DFT results

monoclinic C₂H₁₄N₂O₆P₂ (space group P2₁/c, No. 14) by r2SCAN+rVV10 -> quadrupole coupling size (N) 1.43 MHz, highest NQR line (N) 1.10 MHz
SrLa2Sn2 (space group P4/mbm) by r2SCAN -> interband ε2 (3 eV) 11, interband ε2 (5 eV) 6.6